Computed values

Calculations on the band of the rock of CH3 bonded to N (mixed with the antisymmetric deformation of CH3 bonded to N; the highest in wavenumber of 3 such; one mode per cell) at the reacting site before the step O-H* + (O)2Hf(C5H5)(NMe2)* → (O)3Hf(C5H5)* + HNMe2 (earlier: HfCp(NMe2)3 binds at O-H and loses NMe2 as HNMe2, then the grafted group loses NMe2 as HNMe2 to another O-H) on a-SiO2 surface at a coverage of 4.1 OH/nm² (in-plane cell area of 1.5 nm²) with r2SCAN+rVV10 (remark: not checked against measurements; one small patch, and a learned potential made the glass) yield an infrared intensity (per cell, field normal to the surface) of 0.8 km/mol.

With r2SCAN on HSE06 geometries, we obtain for N on O's site next to interstitial Cu in monoclinic HfO2 in P21/c (charge +1, spin 1/2, on the O site with 3 Hf at a mean 2.08 Å, about C1 symmetry, nucleus: Hf with 7 O at 2.04 to 2.23 Å and 1 Cu at 2.54 Å, 2.54 Å from the atom with the most spin) (remark: hardly checked against measurements for such a metal; the isotropic part lacks core polarization) an isotropic ¹⁷⁷Hf hyperfine coupling a of -5.40 MHz and an axial ¹⁷⁷Hf hyperfine coupling b (A∥ = a + 2b) of -0.30 MHz.

Calculations on the dissociation of adsorbed CH3CH(CH3)OH into adsorbed CH3CH(CH2)OH and H on Ir(111) at an EtCp precoverage of 1.9 nm⁻² (in-plane cell area 1.61 nm²) with rev-vdW-DF2 (remark: this method missed its lab check on clean surfaces' barriers; it binds differently on the clean surface; the clean surface's cell may differ in width) yield an energy of the transition state less that on the clean surface, both relative to the gas of 0.34 eV.

With optB88-vdW//rev-vdW-DF2, we obtain for the decomposition of adsorbed Ru(C6H6)(chd) to adsorbed Ru(C6H6) and adsorbed 1,3-cyclohexadiene on Ru(10-11) (chd: 1,3-cyclohexadiene) (remark: this method puts whole depositions too far uphill; an adsorbate's ring lies on the surface, and has nearly left its metal) a reaction energy (each species adsorbed separately) of -2.81 eV.